Computed values

We ran r2SCAN+rVV10 on Pm-3m PdCu3(110) on Fm-3m CdF2(110) (remark: this method failed a lab check: work of separation) and found that its work of separation per unit area is 1.54 J/m^2.
When a film of SnO2 (110) on 4H SiC (10-10) is calculated with r2SCAN+rVV10, the work of separation per unit area is 2.11 J/m^2, the shortest distance across the interface is 1.49 Å and the interfacial dipole shift is 0.86 eV.
We ran r2SCAN+rVV10 on a film of Hf5Te4 (110) on KLaO2 (10-14) (remark: this method failed a lab check: work of separation) and found that its work of separation per unit area is 1.06 J/m^2.
We ran r2SCAN+rVV10 on a film of Tm2O2S (0001) on ilmenite-type CaSnO3 (0001) and found that its work of separation per unit area is 0.77 J/m^2, its shortest distance across the interface is 2.30 Å and its interfacial dipole shift is 2.97 eV.
When Cd(0001) on Nb2C(0001) (anti-CdI2 structure) is calculated with r2SCAN+rVV10, the interface separation energy is 2.90 J/m^2, the adhesion work (no more than twice the surface energy of the metal) is 0.92 J/m^2, the contact angle is 0 degrees and the equilibrium interface separation deq is 2.48 Å.
When P-3m1 Ta2C(0001) on C2/m GaTe(20-1) is calculated with r2SCAN+rVV10 (remark: this method failed a lab check: work of separation), the work of separation per unit area is 2.01 J/m^2.
We ran r2SCAN+rVV10 on a film of InSe (0001) (P63/mmc) on GaAs (111)B and found that its work of separation per unit area is 0.34 J/m^2, its shortest distance across the interface is 2.53 Å and its interfacial dipole shift is -0.56 eV.
When a film of AlGaN2 (100) [wurtzite (11-20)] on Cu2ZnGeS4 (001) is calculated with r2SCAN+rVV10, the work of separation per unit area is 1.37 J/m^2, the shortest distance across the interface is 1.93 Å and the interfacial dipole shift is 0.49 eV.
We ran r2SCAN+rVV10 on a film of 1T'-MoTe2 (001) on Cu2SiS3 (010) (remark: this method failed a lab check: work of separation) and found that its work of separation per unit area is 0.24 J/m^2.
We ran r2SCAN+rVV10 on a film of WN (0001) on Ag2SO4 (001) (remark: this method failed a lab check: work of separation) and found that its work of separation per unit area is 2.26 J/m^2.
When the MoN (10−11)/TiAl (101) interface is calculated with r2SCAN+rVV10 (remark: this method failed its lab check), the interface separation energy is 3.80 J/m^2, the adhesion work (no more than twice the surface energy of the metal) is 3.80 J/m^2 and the contact angle is 31 degrees.
We ran r2SCAN+rVV10 on a film of V3Si (100) on TiNb3O6 (11-20) (remark: this method failed a lab check: work of separation) and found that its work of separation per unit area is 1.69 J/m^2.